Calculated properties

Calculations on an O atom (neighbours Ga at 1.82 Å (which has 4 O), Ga at 1.89 Å (4 O), In at 2.24 Å (6 O); 1.53 Å from the defect) at an O vacancy (charge +2; the missing O was bonded to 2 Ga and 1 Zn; nearest metals Ga at 1.9 Å, Ga at 2.0 Å, Zn at 2.7 Å, Zn at 2.8 Å and Zn at 3.2 Å) in amorphous InGaZnO₄ quenched at 3 K/ps with LAK on r2SCAN geometries (remark: such values missed their lab check; a learned potential made the glass) yield a ¹⁷O quadrupolar coupling constant C_Q of 3.35 MHz and a η (EFG) of 0.38.
With r2SCAN+rVV10, we obtain for the reaction O-H* + Ta(NMe2)5 → O-Ta(NMe2)4* + HNMe2 (Ta(NMe2)5 = pentakis(dimethylamido)tantalum) on non-crystalline SiO₂ with 4.1 surface OH groups per square nanometer (slab cell with a surface area of 1.45 nm²) (remark: one patch of a glass that a learned potential made; the slab has a lower form) a length of the new Ta-O bond in the product of 1.97 Å.